{"formula": "cubic Mg6TiO8", "sg": "Fm-3m", "xc": "LDA", "remark": "doubtful", "conduction-band effective mass [m_e]": 2.58}
{"formula": "tetragonal Fr2K2OBr2", "sg": "I4/mmm", "xc": "r²SCAN", "formation energy per atom [eV per atom]": -1.69}